r2SCAN+rVV10 predicts that a hexagonal Co(0001)/hexagonal CuI(0001)B stack, coincidence cell 3 has a shortest distance across of 2.48 Å and an interface dipole of 0.414 eV.
r2SCAN+rVV10 predicts that C2/m Ni3Sn4(100) on P-31m CaSb2O6(10-12) has a shortest distance across of 1.89 Å and an interface dipole of -0.355 eV.
r2SCAN+rVV10 gives a cubic Pd(110)/rhombohedral NaInSe2(10-14) stack a shortest distance across of 2.41 Å and an interface dipole of 0.760 eV.
r2SCAN+rVV10 predicts that a hexagonal Pt2B(10-10)/tetragonal AgLaOS(001) stack has a shortest distance across of 2.20 Å and an interface dipole of 0.285 eV.
r2SCAN+rVV10 gives an orthorhombic Pd2B(110)/hexagonal CdSe(10-10) stack a shortest distance across of 2.48 Å and an interface dipole of -0.691 eV.
r2SCAN+rVV10 predicts that a cubic Au(100)/tetragonal ZnSb2O6(100) stack has a shortest distance across of 2.17 Å and an interface dipole of -1.39 eV.
r2SCAN+rVV10 gives a tetragonal W5Si3(110)/tetragonal InGaAs2(100) [zincblende (110)] stack a shortest distance across of 2.44 Å and an interface dipole of 0.322 eV.
r2SCAN+rVV10 predicts that a hexagonal WC(10-11)/trigonal MgO2H2(0001) stack has a shortest distance across of 1.97 Å and an interface dipole of 3.43 eV.
r2SCAN+rVV10 gives Fm-3m Au(111) on P-3m1 CaMg2Sb2(0001) a shortest distance across of 2.59 Å and an interface dipole of 1.56 eV.
r2SCAN+rVV10 predicts that Pnma Fe3C(110) on R-3m RbLaS2(10-14) has a shortest distance across of 2.30 Å and an interface dipole of 1.78 eV.
r2SCAN+rVV10 gives a cubic Na(100)/cubic KF(100) stack a shortest distance across of 2.38 Å and an interface dipole of 2.26 eV.
r2SCAN+rVV10 predicts that Fm-3m Pd(100) on P4/nbm BaAl2Te4(100) has a shortest distance across of 2.40 Å and an interface dipole of 0.977 eV.